Simulation summary

r²SCAN+rVV10 predicts that Sr6Sb2AsSe (P21/c) has an arsenic 4p occupation number per atom of 5.0, a centroid of the occupied As 4p PDOS (E_F = 0) of -2.26 eV, a selenium 4p occupation number per atom of 5.4 and a centroid of the occupied Se 4p PDOS (E_F = 0) of -4.08 eV.
r²SCAN+rVV10 predicts that RbGdTe4 (P4/nbm) has a rubidium 4p occupation number per atom of 6.0, a VBM-referenced center of mass of the occupied Rb 4p partial DOS of -11.81 eV, a gadolinium 5d occupation number per atom of 2.0, a gadolinium 4f occupation number per atom of 7.1, a VBM-referenced center of mass of the occupied Gd 4f partial DOS of -5.81 eV and a tellurium 5s occupation number per atom of 1.8.
r²SCAN+rVV10 gives C22H22Cl2CuN2O8S2 (P-1) a nitrogen 2p occupation number per atom of 3.6, a VBM-referenced center of mass of the occupied N 2p partial DOS of -5.32 eV, a hydrogen 1s occupation number per atom of 0.7, a VBM-referenced center of mass of the occupied H 1s partial DOS of -5.73 eV, a copper 3d occupation number per atom of 9.4 and a VBM-referenced center of mass of the occupied Cu 3d partial DOS of -2.24 eV.
r²SCAN+rVV10 gives Y3Sc3RuBi2 (P-62m) a bismuth 6s occupation number per atom of 1.6, a centroid of the occupied Bi 6s PDOS (E_F = 0) of -11.52 eV, a bismuth 6p occupation number per atom of 3.9 and a centroid of the occupied Bi 6p PDOS (E_F = 0) of -3.13 eV.
DFT-r2SCAN predicts that Hf3Co2Pd2As4 (hafnium cobalt palladium arsenide) (Pm) has a hafnium 5d occupation number per atom of 3.1, a centroid of the occupied Hf 5d PDOS (E_F = 0) of -3.13 eV, a cobalt 3d occupation number per atom of 7.9, a centroid of the occupied Co 3d PDOS (E_F = 0) of -2.03 eV, a palladium 4d occupation number per atom of 9.2 and a centroid of the occupied Pd 4d PDOS (E_F = 0) of -3.65 eV.
r²SCAN+rVV10 gives BaSrAuAs (F-43m) an arsenic 4p occupation number per atom of 4.8 and a VBM-referenced center of mass of the occupied As 4p partial DOS of -1.24 eV.
DFT-r2SCAN predicts that Fr3Am(PO4)2 (P-3m1) has an americium 6d occupation number per atom of 1.3, a VBM-referenced center of mass of the occupied Am 6d partial DOS of -5.33 eV, an americium 5f occupation number per atom of 6.2, a VBM-referenced center of mass of the occupied Am 5f partial DOS of -0.53 eV, a phosphorus 3p occupation number per atom of 1.1 and a VBM-referenced center of mass of the occupied P 3p partial DOS of -6.28 eV.
DFT-r2SCAN gives Sr2Ag3Sn4Ge (P-4m2) a germanium 4s occupation number per atom of 1.6, a centroid of the occupied Ge 4s PDOS (E_F = 0) of -8.41 eV, a germanium 4p occupation number per atom of 2.8 and a centroid of the occupied Ge 4p PDOS (E_F = 0) of -3.60 eV.
DFT-r2SCAN gives LaIrSi (P21/c) a lanthanum 5d occupation number per atom of 2.0, a centroid of the occupied La 5d PDOS (E_F = 0) of -2.73 eV, a lanthanum 4f occupation number per atom of 0.2, a centroid of the occupied La 4f PDOS (E_F = 0) of -2.00 eV, an iridium 5d occupation number per atom of 8.1 and a centroid of the occupied Ir 5d PDOS (E_F = 0) of -3.13 eV.
DFT-r2SCAN predicts that SrY2PtO6 (strontium yttrium platinum oxide) (P2_1/c) has an yttrium 4d occupation number per atom of 1.2, a VBM-referenced center of mass of the occupied Y 4d partial DOS of -3.36 eV, a platinum 5d occupation number per atom of 7.6, a VBM-referenced center of mass of the occupied Pt 5d partial DOS of -3.40 eV, an oxygen 2p occupation number per atom of 5.0 and a VBM-referenced center of mass of the occupied O 2p partial DOS of -2.89 eV.
DFT-r2SCAN predicts that Ti3Ni2Au3 (P-62m) has a titanium 3d occupation number per atom of 2.9, a centroid of the occupied Ti 3d PDOS (E_F = 0) of -2.24 eV, a nickel 3d occupation number per atom of 8.8, a centroid of the occupied Ni 3d PDOS (E_F = 0) of -2.47 eV, a gold 5d occupation number per atom of 9.6 and a centroid of the occupied Au 5d PDOS (E_F = 0) of -5.33 eV.
r²SCAN+rVV10 gives InAlAs2 (indium aluminum arsenide) (R3m) an indium 5s occupation number per atom of 1.0, a VBM-referenced center of mass of the occupied In 5s partial DOS of -5.97 eV, an indium 5p occupation number per atom of 1.7, an aluminum 3p occupation number per atom of 1.7, an arsenic 4s occupation number per atom of 1.5 and a VBM-referenced center of mass of the occupied As 4s partial DOS of -10.86 eV.
DFT-r2SCAN predicts that Ba4Zn3Ge (barium zinc germanide) (Pmm2) has a germanium 4p occupation number per atom of 4.3 and a centroid of the occupied Ge 4p PDOS (E_F = 0) of -1.37 eV.
DFT-r2SCAN gives CuAu8In2 intermetallic (C2/m) an indium 5p occupation number per atom of 2.5 and a centroid of the occupied In 5p PDOS (E_F = 0) of -4.19 eV.
r²SCAN+rVV10 gives CsBa2I5 (Immm) a cesium 5p occupation number per atom of 6.0, a VBM-referenced center of mass of the occupied Cs 5p partial DOS of -7.87 eV, a barium 5p occupation number per atom of 6.0, a VBM-referenced center of mass of the occupied Ba 5p partial DOS of -12.37 eV, an iodine 5p occupation number per atom of 5.7 and a VBM-referenced center of mass of the occupied I 5p partial DOS of -1.37 eV.
r²SCAN+rVV10 predicts that C15H15FN2OS (Cc) has a nitrogen 2p occupation number per atom of 3.7, a VBM-referenced center of mass of the occupied N 2p partial DOS of -6.62 eV, a sulfur 3p occupation number per atom of 3.9, a VBM-referenced center of mass of the occupied S 3p partial DOS of -4.26 eV, a fluorine 2p occupation number per atom of 5.2 and a VBM-referenced center of mass of the occupied F 2p partial DOS of -7.26 eV.
r²SCAN+U gives Sr2BiPuO6 (strontium bismuth plutonium oxide) (C2/m) a bismuth 6s occupation number per atom of 1.8, a VBM-referenced center of mass of the occupied Bi 6s partial DOS of -8.29 eV, a bismuth 6p occupation number per atom of 1.3, a VBM-referenced center of mass of the occupied Bi 6p partial DOS of -4.17 eV, a plutonium 6d occupation number per atom of 1.6 and a VBM-referenced center of mass of the occupied Pu 6d partial DOS of -3.53 eV.
r²SCAN+rVV10 gives CsNaPtBi2 intermetallic (Cmcm) a bismuth 6p occupation number per atom of 3.7 and a VBM-referenced center of mass of the occupied Bi 6p partial DOS of -2.19 eV.
DFT-r2SCAN predicts that Au2In2Bi intermetallic (Cmc2_1) has a bismuth 6s occupation number per atom of 1.9, a centroid of the occupied Bi 6s PDOS (E_F = 0) of -10.91 eV, a bismuth 6p occupation number per atom of 3.0 and a centroid of the occupied Bi 6p PDOS (E_F = 0) of -3.18 eV.
DFT-r2SCAN predicts that Li2La3AmSb2O12 (P1) has an oxygen 2p occupation number per atom of 4.9 and a VBM-referenced center of mass of the occupied O 2p partial DOS of -3.32 eV.
DFT-r2SCAN predicts that Ca2Pt4AuGa3 intermetallic (P-4m2) has a platinum 5d occupation number per atom of 9.1, a centroid of the occupied Pt 5d PDOS (E_F = 0) of -3.43 eV, a gold 5d occupation number per atom of 9.7, a centroid of the occupied Au 5d PDOS (E_F = 0) of -4.72 eV, a gallium 4s occupation number per atom of 1.4 and a centroid of the occupied Ga 4s PDOS (E_F = 0) of -6.80 eV.
DFT-r2SCAN predicts that double perovskite Sr2EuRuO6 has a europium 5d occupation number per atom of 1.3, a VBM-referenced center of mass of the occupied Eu 5d partial DOS of -3.07 eV, a europium 4f occupation number per atom of 6.2, a VBM-referenced center of mass of the occupied Eu 4f partial DOS of -0.99 eV, a ruthenium 4d occupation number per atom of 5.5 and a VBM-referenced center of mass of the occupied Ru 4d partial DOS of -4.19 eV.
DFT-r2SCAN gives rhombohedral PdAl a palladium 4d occupation number per atom of 9.3, a centroid of the occupied Pd 4d PDOS (E_F = 0) of -4.29 eV, an aluminum 3p occupation number per atom of 2.1 and a centroid of the occupied Al 3p PDOS (E_F = 0) of -4.45 eV.
DFT-r2SCAN gives Mn3Pt12In intermetallic (P4/mmm) an indium 5p occupation number per atom of 2.1 and a centroid of the occupied In 5p PDOS (E_F = 0) of -4.79 eV.